Simulation summary

PBE predicts that rhombohedral LaSc2FeO6 (R32) has a conduction-band effective mass of 1.68 m_0.

PBE+D3(BJ) predicts that LiGaBr4 (Cmmm) (on the lattice of LiAlBr4) (remark: doubtful) has a conduction-band effective mass of 0.28 m_0.

PBE+D3(BJ) gives trigonal MgB2Cl8 (P-3m1) a conduction-band effective mass of 0.75 m_0.

rev-vdW-DF2 gives monoclinic AlPN2 (C2/m) a conduction-band effective mass of 0.59 m_0.

LDA predicts that monoclinic SnSi2O6 (C2) (pressure: 8 GPa) has a conduction-band effective mass of 0.46 m_0.

GFN1-xTB (tight binding) predicts that monoclinic GeSi2 (Cm) (remark: doubtful: the gap is so narrow that the bands may be inverted) has a conduction-band effective mass of 0.31 m_0.

PBE predicts that orthorhombic HfZr2SiO8 (Amm2) has a conduction-band effective mass of 0.77 m_0.

PBEsol gives SnSiO4 (I-4m2) a conduction-band effective mass of 0.31 m_0.

SCAN gives cubic CdZnGa4O8 (F-43m) (+2.4% uniaxial strain parallel to [110]) a conduction-band effective mass of 0.24 m_0.

LDA gives monoclinic Mg2CdO3 (C2/m) (biaxial ε_∥ = +0.75%, (100) plane) a conduction-band effective mass of 0.27 m_0.

PBEsol predicts that tetragonal Zr2GeSiO8 (I-4) has a conduction-band effective mass of 1.59 m_0.

r2SCAN predicts that orthorhombic Ba2ScNbO6 (Pmm2) (biaxial ε_∥ = +2.4%, (010) plane) (remark: doubtful) has a conduction-band effective mass of 1.19 m_0.

GLLB-SC gives hexagonal GaBN2 (P-62m) (pressure: 0.5 GPa) a conduction-band effective mass of 0.49 m_0.

PBE predicts that cubic Y3TlZnP4 (P-43m) (+1.6% uniaxial strain parallel to [111]) has a conduction-band effective mass of 0.67 m_0.

LDA gives rhombohedral MnHfO3 (R3c) (remark: not the ground state; doubtful) a conduction-band effective mass of 2.91 m_0.

PBE gives rhombohedral PbFe2HfO6 (R3) (remark: doubtful) a conduction-band effective mass of 8.49 m_0.

PBE gives Hf2ZrTiS8 (P-42m) (at 7.5 GPa) (remark: doubtful) a conduction-band effective mass of 0.56 m_0.

PBE predicts that orthorhombic Li3TaO4 (Pmn21) (ε = +1% along [001], all other strain components zero) has a conduction-band effective mass of 0.69 m_0.

r2SCAN gives monoclinic TaIrO4 (P21/c) a conduction-band effective mass of 0.84 m_0.

PBEsol+U predicts that orthorhombic BaPbSn2O6 (Amm2) has a conduction-band effective mass of 0.21 m_0.

LDA gives monoclinic PbCdBr4 (P2/m) a conduction-band effective mass of 0.64 m_0.

LDA gives orthorhombic Ba3ZrTi2O9 (Amm2) (biaxial ε_∥ = +1%, (001) plane) (remark: doubtful: the result may have an error that comes from the set-up or the analysis) a conduction-band effective mass of 0.71 m_0.

PBEsol gives rhombohedral Sr4PtO6 (R-3c) (+1% uniaxial strain parallel to [1-100]) (remark: doubtful) a conduction-band effective mass of 2.27 m_0.

PBEsol predicts that tetragonal InGa5Al2N8 (I-4m2) (biaxial ε_∥ = +0.5%, (001) plane) has a conduction-band effective mass of 0.18 m_0.

mBJ gives trigonal GaAl2N3 (P3m1) a conduction-band effective mass of 0.34 m_0.

PBEsol predicts that Pb2TiHfO6 (P4mm) (remark: doubtful) has a conduction-band effective mass of 0.80 m_0.

PBE predicts that tetragonal PbPtHfO4 (I4mm) has a conduction-band effective mass of 0.34 m_0.

PBE+D3(BJ) gives InGa2AlAs4 (P-4m2) a conduction-band effective mass of 0.03 m_0.

PBE+D3(BJ) gives trigonal Hf2ZrS6 (P-3m1) (+3% [11-20]/[1-100] shear strain) (remark: doubtful) a conduction-band effective mass of 0.55 m_0.

PBE+D3(BJ) gives trigonal Sn2S3Se (P3m1) (biaxial ε_∥ = +1%, (0001) plane) a conduction-band effective mass of 0.35 m_0.

PBEsol gives tetragonal BaSr2Hf3O9 (P4/mmm) a conduction-band effective mass of 0.46 m_0.

PBEsol gives triclinic KLi4NbO5 (P-1) (biaxial ε_∥ = -1.5%, (001) plane) (remark: doubtful) a conduction-band effective mass of 3.14 m_0.